CdI2-type ferrous chloride, 2D slab, layer count 4 by DFT-LDA -> density of states within about 0.2 eV of the Fermi level 0.938 states/eV per atom, spin polarisation near the Fermi level -100 %, largest spin moment on one atom 3.378 μB
PtPdSi (I-4m2), (100) surface, 10.2 Å film by GGA-PBEsol -> density of states within about 0.2 eV of the Fermi level 0.366 states/eV per atom
B2 RuAl (Pm-3m) by GGA-PBE -> density of states within about 0.2 eV of the Fermi level 0.767 states/eV per atom, mean Fermi velocity 5.710 10⁵ m/s
ZrSSe (R3m) by PBE+D3(BJ) (remark: doubtful) -> density of states within about 0.2 eV of the Fermi level 0.153 states/eV per atom
GaBSb2 (P3m1, #156) by GGA-PBEsol -> density of states within about 0.2 eV of the Fermi level 0.107 states/eV per atom
Li3Ga2 (R-3m, #166) by r²SCAN -> density of states within about 0.2 eV of the Fermi level 0.174 states/eV per atom
hcp scandium (0001), film thickness 15.3 Å by GGA-PBEsol -> density of states within about 0.2 eV of the Fermi level 2.400 states/eV per atom
ZrSnS2Se2 (P2/m) by DFT-LDA (remark: doubtful) -> density of states within about 0.2 eV of the Fermi level 0.185 states/eV per atom
Cu2Zn (100) (I4/mmm, #139), film thickness 6.6 Å by GGA-PBE -> density of states within about 0.2 eV of the Fermi level 0.353 states/eV per atom
Zr2CN (P-3m1), (10-10) surface, 8.4 Å film by GGA-PBE -> density of states within about 0.2 eV of the Fermi level 0.631 states/eV per atom
ordered HfS0.5Se0.5Te (Cm, #8), 2D slab, layer count 4 by rev-vdW-DF2 -> density of states within about 0.2 eV of the Fermi level 0.129 states/eV per atom
AlB2-type yttrium diboride (11-20) (P6/mmm, #191), film thickness 9.8 Å by GGA-PBEsol -> density of states within about 0.2 eV of the Fermi level 0.478 states/eV per atom
ThCo2Sn2 (100) (P4/nmm, #129), film thickness 8.8 Å by GGA-PBEsol -> density of states within about 0.2 eV of the Fermi level 0.858 states/eV per atom, largest spin moment on one atom 0.000 μB
nickel disilicide (111) (Fm-3m, #225), film thickness 12.6 Å by DFT-LDA -> density of states within about 0.2 eV of the Fermi level 0.331 states/eV per atom
Co2NiSi6 (100) (I4/mmm, #139), film thickness 5.6 Å by r²SCAN (remark: doubtful: the cells may differ in a second way, such as a distortion that only some of them made, so their differences needn't come from the stated change) -> density of states within about 0.2 eV of the Fermi level 0.402 states/eV per atom
gallium bismuthide (P4/nmm, #129) by GGA-PBEsol -> density of states within about 0.2 eV of the Fermi level 0.316 states/eV per atom, mean Fermi velocity 6.454 10⁵ m/s
SbGaSe2Te (Cm) by PBE+D3(BJ) -> density of states within about 0.2 eV of the Fermi level 0.180 states/eV per atom
PdNiSi2 (010) (Pmmn, #59), film thickness 6.6 Å by r²SCAN -> density of states within about 0.2 eV of the Fermi level 0.291 states/eV per atom
Mn2IrPt (001) (C2/m, #12), film thickness 4.3 Å by revPBE (remark: not the ground state) -> density of states within about 0.2 eV of the Fermi level 1.121 states/eV per atom, spin polarisation near the Fermi level 34.42 %, largest spin moment on one atom 3.527 μB
NbMoB4 (P6/mmm, #191) by GGA-PBE -> density of states within about 0.2 eV of the Fermi level 0.395 states/eV per atom
TiMoAl4 (P2/m), (100) surface, 12.2 Å film by GGA-PBE -> density of states within about 0.2 eV of the Fermi level 0.544 states/eV per atom
HfNi2Si2 (I4/mmm), (100) surface, 5.6 Å film by r²SCAN -> density of states within about 0.2 eV of the Fermi level 0.681 states/eV per atom
AgInSn (P3m1) by PBE+SOC -> density of states within about 0.2 eV of the Fermi level 0.445 states/eV per atom
InGaNSb (11-20) (P3m1, #156), film thickness 5.8 Å by GGA-PBE (remark: doubtful) -> density of states within about 0.2 eV of the Fermi level 0.072 states/eV per atom